Formula	Space group	System	Theory	Strain normal to the (0001) plane [%]
ordered Ga₀.₂Al₀.₈As₀.₂Sb₀.₈	R3m, rhombohedral	(0001) in-plane biaxial strain of +1.5%	PBEsol	-0.892